| crystal | space group | case | method | remark | result | experiment |
|---|---|---|---|---|---|---|
| Sc2ZrAg | Fm-3m | - | DFT-r2SCAN | - | square root of the Fermi-surface average of v_F² 4.04 10⁵ m/s; intraband plasma frequency for a-axis polarisation 3.16 eV; plasma energy along the b direction 3.16 eV; c-axis plasma frequency 3.16 eV | - |
| Al5Sb3Te3 | Cm | (110) slab | DFT-r2SCAN | may be polar | surface energy γ 0.59 J/m^2 | - |
| barium gold germanide (Ba3Au4Ge4) | Immm | - | DFT-r2SCAN | - | shear modulus G 26 GPa; Young's modulus 68 GPa | - |
| TaZn2 intermetallic | P63/mmc | (10-10) slab | DFT-r2SCAN | - | electron work function 4.49 eV | - |
| copper magnesium gallium telluride (CuMg2GaTe4) | I-42m | - | r2SCAN's bands fitted to HSE06's (with spin-orbit coupling) | - | SOC-included HSE06 gap of the input bands 1.67 eV | - |
| rock-salt KBr | Fm-3m | - | r2SCAN+rVV10 | - | maximum acousto-optic figure of merit M_2 for longitudinal waves 8.95 10⁻¹⁵ s³/kg; Brillouin figure (n⁷p²/ρv)_max 129.2 10⁻⁹ m² s/kg; pressure coefficient of the mean refractive index 20.66 10⁻³ per GPa; maximum stress-optic coefficient 9.50 per TPa | - |
| rubidium sodium tantalum oxide (RbNaTa2O6) | P4/mmm | - | PBEsol, with HSE06's band energies | - | acoustic-phonon share of the inverse hole mobility 1/μ_h (nearest 5%) 10 %; momentum relaxation time τ_m for holes 6 fs; c-axis hole mobility (tetragonal, trigonal or hexagonal crystal) 5 cm²/Vs; full-matrix-element hole mobility along the axis where it is largest 5 cm²/Vs; magnitude of the thermoelectric power α for hole doping of 10¹⁸ cm⁻³ within that model 710 uV/K; density of states effective mass m*_d of holes from HSE06 bands 7.73 m_e | - |
| Zn2GeO4 | Pnma | - | DFT-r2SCAN | - | phononic thermal conductivity κ_ph parallel to the crystallographic a axis at 300 K from the BTE at the r2SCAN level 7.93 W/(m K); b-axis lattice thermal conductivity at 300 K from the Boltzmann transport equation with r2SCAN 10.54 W/(m K); c-axis lattice thermal conductivity at 300 K from the Boltzmann transport equation with r2SCAN 11.77 W/(m K); phonon mean free path at 50% cumulative lattice thermal conductivity at 300 K (BTE, r2SCAN) 84.2 nm; directionally averaged lattice thermal conductivity κ_l at 300 K for a monoisotopic composition (Peierls–Boltzmann equation, r2SCAN) 10.36 W/(m K); relative weight of four-phonon processes in the scattering of heat-conducting phonons at 300 K (r2SCAN Boltzmann transport) 9.1 % | - |
| barium palladium sulfide (BaPdS2) | Cmcm | carriers: electrons | full matrix elements in PBEsol, on HSE06's bands | - | mobility of electrons from a full-matrix-element calculation 27 cm²/Vs | - |
| La2MgIn8 intermetallic | P4/mmm | - | anisotropic Eliashberg theory in r2SCAN | - | T_c (anisotropic Eliashberg, r2SCAN, any SOC correction included) 1.4 K | - |
| Au2GeP2 | C2/m | - | DFT-r2SCAN | - | square root of the Fermi-surface average of v_F² 4.71 10⁵ m/s; intraband plasma frequency for a-axis polarisation 2.75 eV; plasma energy along the b direction 2.71 eV; c-axis plasma frequency 3.13 eV | - |
| palladium germanide (Pd5Ge) | C2/m | - | r2SCAN, from the Fermi surface | - | mean intraband plasma frequency 3.57 eV | - |
| NaCl-type BaPo | - | wavelength: 500, thickness: 2000, diameter: 50, bias: 3, gap: HSE06, bands: semilocal | HSE06, with r2SCAN's spin-orbit correction | - | calculated photodiode band gap 1.34 eV | - |
| wurtz-kesterite Li2ZnSnSe4 | - | - | DFT-r2SCAN | - | ρ_calc 4.28 g/cm^3; energy relative to the most stable decomposition products -16 meV atom⁻¹; cohesion energy 3.20 eV per atom | density 4.362 g/cm³ (monoclinic, calculated from X-ray cell) |
| strontium palladium oxide (Sr4PdO6) | R-3c | - | DFT-r2SCAN | - | magnetization M 0.00 μ_B/atom | - |
| strontium magnesium gallium nitride (SrMg2Ga2N4) | Cm | - | r2SCANh | - | E_form -0.83 eV per atom | - |
| copper magnesium gallium selenide (CuMg2GaSe4) | I-4 | temperature: 600, bands: hse06, carriers: electrons, doping: 19 | perturbation theory (r2SCAN) | - | ion-clamped dielectric constant passed to AMSET 6.0 | - |
| strontium aluminum nitride (Sr3Al3N5) | P-1 | (10-1) slab | DFT-r2SCAN | - | surface energy γ 0.94 J/m^2 | - |
| Ba2Sr3Pd intermetallic | Cmcm | - | DFT-r2SCAN | - | largest site-resolved magnetic moment 0.05 Bohr magnetons; net magnetization 0.00 T; abs((N_↑ − N_↓)/(N_↑ + N_↓)) at E_F 0.00 %; energy gain of the FM state over the most stable alternative spin configuration -12 meV per magnetic atom | - |
| NaSb3O4Cl2 | Amm2 | - | perturbation theory (r2SCAN) | - | ion-clamped dielectric constant passed to AMSET 5.0 | - |
| calcium copper fluoride (CaCuF4) | I4/mcm | - | r2SCAN+U | - | shear modulus G 38 GPa; Young's modulus 100 GPa | - |
| Sc2SiTe | I41/amd | - | DFT-HSE06 | - | volume per atom 23.0 A^3/atom | - |
| HgAs2O6 | P-31m | - | an optimally tuned hybrid with spin-orbit coupling | - | calculated E_g 3.09 eV | - |
| MgIrO4 | P2/c | (120) surface | DFT-r2SCAN | - | surface energy γ 1.06 J/m^2 | - |
| Y5AgTe4 | I4/m | - | Boltzmann equation in r2SCAN | without scattering by electrons; metallic, and in good metals electrons carry most of the heat; the lattice part leaves out scattering by electrons, so may be too high | κ_L anisotropy (max/min) at 300 K from the r²SCAN phonon BTE 1.38; worst-direction phonon thermal conductivity k_ph at 300 K (Boltzmann transport, r2SCAN) 10.78 W/(m K); isotropic average of the lattice thermal conductivity at 300 K at the r2SCAN level 12.1 W/(m K) | - |
| Sc5Pt3 intermetallic | P63/mcm | - | DFT-r2SCAN | - | calculated E_g 0.00 eV | - |
| thallium nickel fluoride (Tl2Ni3F8) | R-3m | - | r2SCAN+U | - | calculated smallest direct gap 4.20 eV; calculated E_g^SOC 3.65 eV | - |
| hafnium titanium carbide (HfTi3C4) | R-3m | - | DFT-r2SCAN | - | magnetization M 0.00 μ_B/atom | - |
| kesterite-type Cu2ZnGeTe4 | - | (211) slab | r2SCAN+rVV10 | - | surface energy γ 0.56 J/m^2 | - |
| calcium silver tantalum oxide (Ca2AgTaO6) | P21/m | - | DFT-HSE06 | - | calculated smallest direct gap 1.87 eV | - |
| Nd3Lu intermetallic | Pm-3m | - | DFT-r2SCAN | - | bulk modulus K 36 GPa | - |
| Pd2InAl intermetallic | P4/mmm | - | r2SCAN, from the optical spectrum | - | ω_p,intra 7.51 eV | - |